Computed values

| crystal | case | functional | remark | quadrupole coupling constant C_Q of ¹¹⁵In [MHz] |
|---|---|---|---|---|
| a-In-Zn-O (cation ratio In:Zn = 1:1) | In atom (bonded to 6 O; to 5 O without the defect; 2.61 Å from the defect) at interstitial H (charge -1; as a hydroxyl; nearest metals Zn at 2.2 Å, Zn at 2.4 Å, In at 2.6 Å, In at 2.6 Å and In at 2.7 Å) | HSE06 on r2SCAN geometries | such values missed their lab check, which had only other elements; a learned potential made the glass; metals trap two of the electrons, and in HSE06 such forms are almost never as stable as charge +1; includes a lasting rearrangement of the glass | -162 |